Simulation summary

Compound, Space group, Theory, Remark, Average electron effective mass [m₀]
tetragonal Ga2GeS, I-42d, HSE06, -, 0.09
rhombohedral Cs2H6GeO6, R-3, PBEsol, -, 0.40
rhombohedral NaAsTe2, R-3m, vdW-DF-cx, -, 0.11
monoclinic IBr3Cl4, Pm, r2SCAN+D3(BJ), doubtful, 2.13